formula	space group	functional	calculated energy gap [eV]
ordered In<sub>1.5</sub>Al<sub>0.5</sub>O<sub>3</sub>	Ia-3, No. 206	DFT-HSE06	3.14